amorphous HfO<sub>2</sub> with a surface F density of 6.7 nm⁻², reaction Hf(NMe2)4 → Hf(NMe2)3* + NMe2* (Hf(NMe2)4 = tetrakis(dimethylamido)hafnium), surface cell area 1.19 nm² by r2SCAN+rVV10 (remark: one patch of a glass that a learned potential made; the slab has a lower form) -> product-state length of the newly formed Hf–F bond 2.16 Å, product-state length of the newly formed N–Hf bond 2.17 Å